Simulation summary

With rev-vdW-DF2//r2SCAN+rVV10, we obtain for the reaction 1/2 H2(g) → H(surface) on H-adsorbed wurtzite ZnO(10$\bar{1}$0) (8.9 atoms/nm², initially bare) (periodic surface cell, 1.34 nm² in area) (remark: not checked against measurements) a mean ΔE$_{rxn}$ from zero up to this coverage of -0.27 eV and a ΔE$_r$ averaged over the coverage interval starting at 6.0 nm⁻² and ending at this coverage of -0.36 eV. Calculations on the reaction HCl(g) → Cl(surface) + 1/2 H2(g) on initially unpassivated GaAs(110) with chlorine adsorbed to an areal density of 4.4 atoms/nm² (periodic surface cell, 1.35 nm² in area) with r2SCAN+rVV10 (remark: this method missed its lab check on metals; a rebuilt layer, which a real surface needn't reach) yield a mean ΔE$_{rxn}$ from zero up to this coverage of -0.97 eV.